Compound	Symmetry	Case	Theory	Remark	Result
Ag2HgPbS2Te2	C2	-	TPSS	-	D(E) averaged from about 0.2 eV below to about 0.2 eV above EF 0.198 states/eV per atom
Pt₃FePdNi₃	P4mm	-	MACE-MPA-0 (machine-learned potential)	-	elastic constant C44 101.7 GPa; ν (Hill average) 0.336; longitudinal wave speed cL in a polycrystal 4.669 km s⁻¹; polycrystalline transverse sound velocity 2.322 km s⁻¹; Debye temperature from elastic constants 325.3 K
CAl₄Cl₆O	R3m	-	DD-r²SCANH	-	calculated lowest direct band-gap energy E_dir 4.722 eV
Ba₂AgAu₄Sb₃	P4̄m2	-	rSCAN	-	D(E) averaged from about 0.2 eV below to about 0.2 eV above EF 0.277 states/eV per atom
Cd₂HgS₂Te	Cm	pressurized to 1 GPa	PET-OMat-S (machine-learned potential)	-	atomic volume 29 Å³/atom
Ba₂Mn₃O₅	Immm	-	SevenNet-0 (machine-learned potential)	without LO-TO splitting	highest optical phonon frequency at Γ 446 cm⁻¹
Fe₇Ni₂	P3̄m1	(0001) biaxial strain, ε = +1.2%	PBEsol	-	lattice constant a 4.029 Å; unit-cell parameter c 7.225 Å; crystallographic density Dx 8.312 g/cm3; avg. NN distance rNN 2.402 Å; minimum first-shell distance around Ni 2.406 Å; distance from nickel to the furthest atom in its first coordination sphere 2.463 Å
CsBe₄As₃	P4/mmm	-1.5% uniaxial strain parallel to [001]	GLLB-SC	-	conduction-band effective mass 0.37 mₑ